* AlGaIn2N8Sc4 (Cm, no. 8), +4.5% [010] uniaxial strain, lateral dimensions fixed: DFT (LDA) hole mass (harmonic mean over directions) 0.566 m_e